compound	system	functional	remark	infrared intensity (per cell, field normal to the surface) [km/mol]
Q³ α-cristobalite SiO2(101) surface (4.9 SiOH nm⁻²)	band of the twist of NH2 bonded to N and Ru (mixed with the bend of NH bonded to N and Ru; rock of NH2 bonded to N and Ru; one mode per cell) at the reacting site after the step O-Ru(EtCp)* + N2H4 → O-Ru(NHNH2)* + EtCpH (earlier: Ru(EtCp)(dmpd) binds at O-H and loses dmpd as Hdmpd; dmpd = 2,4-dimethylpentadienyl), computational cell 1.6 nm² in area	r2SCAN+rVV10	not checked against measurements; the product may have lower forms	0.8